Computed values

third transition state (TS3) on the pathway in which HF2⁻ attacks Hf(OH)3-OHf(OH)3 (a cluster representing HfO2) in water and cleaves its Hf–O bond, 3 further explicit waters, etchant at 1 mol/L, a path on which the metal first binds the new group; at this point: Hf-O breaks by ωB97M-V/SMD//B3LYP-D4 -> Hf-O Wiberg bond order (bond to the leaving group) 0.07, intrinsic atomic orbital charge on the central Hf 1.83 e, intrinsic atomic orbital charge on the leaving O -0.86 e